(2×1)-reconstructed Si(100) surface with one Si–OH and one Si–H per dimer, all Si–OH on the same side of the row, surface O atom (bonded to H and Si, and to Si of the adsorbate; donating an H bond to O; level with the adsorbate-free surface's top heavy atom) beside intact adsorbed SiF2, coverage 0.85 per nm² by HSE06 ΔSCF on r²SCAN+rVV10 geometries (remark: its lab check passed, but had no case like this; the surface is metastable, as it has a lower form; at best metastable, as a reacted form is lower) -> O 1s binding energy (referenced to the vacuum level of the adsorbate-free surface, calibrated to one measured line) 537.66 eV
a-GaZnO (Ga:Zn = 5:1), O atom (bonded to 3 Ga; 3.74 Å from the defect) at interstitial H (charge -1; as H on metal; nearest metals Ga at 1.6 Å, Ga at 2.7 Å, Ga at 3.2 Å, Ga at 3.2 Å and Zn at 3.4 Å) by LAK on r²SCAN geometries (remark: such values missed their lab check; a learned potential made the glass; usually not the lowest form at this charge; includes a lasting rearrangement of the glass) -> ¹⁷O C_Q 4.96 MHz
Al$_2$Cu in I4/mcm, tantalum atoms randomly occupying aluminum lattice sites, 2.9 per 100 lattice sites, or 4% of the Al sites by r²SCAN on PBEsol geometries -> DOS at E$_F$ 0.32 states/(eV atom)
the aqueous equilibrium [Zn(H2O)6]²⁺ + C2H6O7P2²⁻ ⇌ [Zn(C2H6O7P2)(H2O)4] + 2 H2O, ligand, in any protonation state: 1-hydroxyethane-1,1-diphosphonate by r²SCAN-D4/SMD//B3LYP-D4 with no outer waters (remark: the same calculation in ωB97M-V/SMD missed its lab check; the method's mean absolute error on like measurements is 10.1 log units) -> log10 of the association constant at 25 °C 14.7
elementary step SiH$_3$CH$_3$* → SiH$_2$CH$_3$* + H* on tetragonal MoSi$_2$(112) (Si termination) with PF$_3$ pre-adsorbed at 4.0 per nm², 1.24 nm² cell by rev-vdW-DF2 (remark: this method missed its lab check on clean surfaces' barriers; the layer has a lower arrangement that the search missed; the surface itself rearranges; counts from the reactant's rearranged layer; the top may be too high, as its layer is in a higher form than the reactant's; the search may have missed a lower arrangement of the layer; only an estimate, as no saddle converged) -> transition-state energy referenced to the vapor-phase reactant 0.44 eV
Ge(111), with one Br on each top Ge atom, etch step (*Ge)3GeBr + H(g) → (*Ge)2GeHBr + *Ge• (H• breaking the Ge-Ge back bond), 1.25 nm² cell by r²SCAN+rVV10 (remark: not checked against measurements) -> energy of adsorption before reaction (negative = favourable) -0.08 eV, E(product) − E(separated reactants) -0.64 eV
bare diamond(100), with symmetric dimers (2×1), C atom (bonded to 3 H and C) of intact adsorbed acetic acid, coverage 0.99 per nm² by r²SCAN ΔSCF on r²SCAN+rVV10 geometries (remark: a lower magnetic state wasn't used; at best metastable, as a reacted form is lower) -> C 1s binding energy (referenced to the vacuum level of the adsorbate-free surface, calibrated to one measured line) 289.76 eV, C 1s chemical shift referenced to the substrate's own C 1s line -1.20 eV, initial-state component of the C 1s binding energy shift with respect to the substrate line -2.39 eV, C 1s XPS shift due to final-state effects, measured from the substrate's own peak 1.19 eV
Pt$_2$Si in I4/mmm, unsupported 0.7-nm-thick nanosheet with (001) faces, made, 5 atomic layers, both faces Si-terminated, 300 K, current along [010] by RPBE on rescaled r²SCAN geometries (remark: not checked against measurements) -> ballistic electrical conductance per unit width with a rigid -0.2 eV shift of the Fermi level 5.51 G₀/nm, ballistic electrical conductance per unit width with a rigid -0.1 eV shift of the Fermi level 5.74 G₀/nm, ballistic electrical conductance per unit width with a rigid +0.1 eV shift of the Fermi level 5.53 G₀/nm, ballistic electrical conductance per unit width with a rigid +0.2 eV shift of the Fermi level 5.42 G₀/nm
aniline adsorbed on fluorinated α-Al2O3(1-102), with 8.2 terminal F and 8.2 bridging F per nm², coverage 0.82 per nm², intact by ωB97M-V//r²SCAN+rVV10 (remark: not checked against measurements; the surface is metastable, as it has a lower form; a bond of the surface opens) -> energy of adsorption, negative when adsorption is favorable -2.54 eV
SiO$_2$/Si$_3$N$_4$, Si atom (bonded to 4 N at 1.67 to 1.90 Å; 3.3 Å from the defect's centre; 2.4 Å into the amorphous Si3N4 from the interface) at a Si dangling bond (backed by three N) with Al in place of the Si (charge +2; 1.4 Å into the amorphous Si3N4 from the interface) in a stack by HSE06 ΔSCF (remark: atoms' shifts narrowly missed their lab check; one small model of the interface; atoms move off their sites; the frozen core made Si's shifts 12% too large in test molecules) -> Si 2p BE shift (reference: mean peak position inside the amorphous Si$_3$N$_4$, defect absent) 2.41 eV
freestanding (010)-oriented monoclinic ZrO$_2$ (P21/c) thin film with a thickness of 6 cation layers, with 2 H2O taken up on each face per 27 Å² cell by one-shot HSE06 on r²SCAN+rVV10 orbitals and geometries (remark: not checked against measurements; sensitive to the arrangement of H; the k-mesh can miss a band edge) -> bulk-referenced electron affinity (average of the two surfaces) 1.49 eV
SiO$_2$(101) (α-cristobalite, 4.9 single silanols/nm²), reaction Mg-O-H* + LaCp3 → Mg-O-La(C5H5)2* + CpH (next cycle's ligand exchange; following O-H* + MgCp2 → O-Mg(C5H5)* + CpH and then O-Mg(C5H5)* + H2O → O-Mg(OH)* + CpH; the grafted Mg is bonded to two O and one OH of the surface), 1.63 nm² cell by r²SCAN+rVV10 (remark: the reference surface relaxed to a lower form; the starting fragment isn't quite the equation's) -> slab HOMO energy vs. vacuum after reaction (any gas-phase product removed) -5.53 eV, slab LUMO energy relative to vacuum after the reaction step (any gaseous product removed) -1.63 eV, shift in the cell's dipole toward the vacuum after the step and purge of any gaseous product, referenced to the pre-step surface -0.14 e Å
F in-diffusion at Co/Si-terminated CoSi$_2$(110), the most weakly bound atom of an adsorbed layer of 9.9 F atoms/nm² (8 per cell), with the others left on the surface, from its most stable site up to 2.15 Å deep to that 2.15 to 4.3 Å deep by RPBE on rescaled rev-vdW-DF2 geometries (remark: not checked against measurements; the shallow and deep sites lie at nearly one depth; the layer reconstructs the surface, and other reconstructions may be lower) -> overall energy barrier without zero-point correction 0.59 eV
reaction of adsorbed RhCl(CO)$_2$ with adsorbed H to give adsorbed Rh(CO)$_2$ and adsorbed HCl on Rh(211) pre-covered with 11.2 H atoms per nm², 1.07 nm² cell by optB88-vdW//rev-vdW-DF2 (remark: the same calculation in rev-vdW-DF2 missed its lab check on clean surfaces' barriers; the barrier may be too low, as DFT didn't follow the whole path; DFT didn't follow the whole path) -> reaction barrier referenced to the separately adsorbed reactants 1.34 eV
bare AlN(10-10) surface, surface N atom (bonded to 3 Al, and to Hf of the adsorbate; 0.2 Å above the adsorbate-free surface's top heavy atom) beside reacted Hf(NEtMe)4 (split into C9H24HfN3 (on Al and N) and C3H8N (on Al)), coverage 0.59 per nm² by PBEsol ΔSCF on r²SCAN+rVV10 geometries (remark: its lab check passed, but had no case like this; other products may be lower) -> N 1s binding energy (referenced to the vacuum level of the adsorbate-free surface, calibrated to one measured line) 401.44 eV, N 1s chemical shift referenced to the substrate's own N 1s line 0.08 eV
Zr replacing Cu at the coincidence interface between the Al-terminated (001) face of θ-phase CuAl$_2$ and a graphene bilayer, most stable site, one solute atom per 1.08 nm², matched at 3:20 surface cells, rotated by 15°, graphene strained by 3.5% and -0.4% by r²SCAN+rVV10 (remark: an idealized interface, with no sites tried inside the graphene; a lower, rearranged form isn't counted) -> nearest Al neighbor distance of the Zr solute 2.76 Å, nearest Cu neighbor distance of the Zr solute 2.89 Å, Voronoi polyhedral volume of the Zr solute atom 19.7 Å³